DFT results

We ran rev-vdW-DF2 on adsorbed PF3 on the (0001) surface of ruthenium (lateral cell area: 1.02 nm²) and found that its mean adsorption energy per adsorbate (negative if bound) (1.0 per nm²) is -1.81 eV, its mean adsorption energy per adsorbate (negative if bound) (2.0 per nm²) is -1.82 eV, its mean adsorption energy per adsorbate (negative if bound) (2.9 per nm²) is -1.83 eV, its mean adsorption energy per adsorbate (negative if bound) (3.9 per nm²) is -1.83 eV, its mean adsorption energy per adsorbate (negative if bound) (4.9 per nm²) is -1.66 eV and its mean adsorption energy per adsorbate (negative if bound) (5.9 per nm²) is -1.45 eV.